Computed values

crystal	system	method	remark	result
low-density amorphous InGaZnO$_{4}$ (4.75 g/cm³)	O atom (neighbours Ga at 1.78 Å (which has 4 O), Zn at 1.92 Å (4 O), Zn at 1.94 Å (3 O); 2.42 Å from the defect) at an O vacancy holding two H (charge +1; as two H on metals; the missing O was bonded to 1 In and 3 Zn; nearest metals Zn at 1.8 Å, In at 2.0 Å, Zn at 2.1 Å, Zn at 3.0 Å and Zn at 3.1 Å)	LAK on r2SCAN geometries	a learned potential made the glass; the structure isn't a minimum in HSE06; this form is never the stable one in HSE06	¹⁷O isotropic hyperfine coupling constant -35.7 MHz; principal ¹⁷O hyperfine coupling constant of smallest magnitude -14.6 MHz; ¹⁷O hyperfine principal value (intermediate in magnitude) -14.9 MHz; principal ¹⁷O hyperfine coupling constant of largest magnitude -77.6 MHz
α-cristobalite SiO$_{2}$(101) slab terminated by 2.4 Me3SiO and 2.4 OH groups per nm² of surface	O atom (in C2H4O2; bonded to C, and to Si of the surface; accepting an H bond from O) of reacted acetic acid (turned into C3H7O2 (with CH3 from the slab, on Si)), coverage 0.61 per nm²	r2SCAN+rVV10	one of several forms of this termination; other products may be lower	internuclear distance of the oxygen-carbon bond 1.44 angstrom; interatomic distance of the O-Si bond (adsorbate to substrate) 1.65 angstrom; H···acceptor distance of the hydrogen bond accepted from O 1.85 angstrom; height above the topmost non-hydrogen atom of the adsorbate-free surface -1.7 angstrom